{"compound": "reactant complex of the gas-phase abstraction Ir(Me-amd)(CO)2 + OH → Ir(CH3NC(CH2)NCH3)(CO)2 + H2O", "system": "doublet; Me-amd: N,N'-dimethylacetamidinate", "method": "ωB97X-D3(BJ)", "carbon–hydrogen distance for the bond that the reaction cleaves [Å]": 1.10, "MBO(C–H) for the bond broken during the reaction": 0.94, "O-H bond distance (bond that forms during the reaction) [Å]": 3.35, "Mayer bond order of the O–H bond formed in the reaction": 0.00}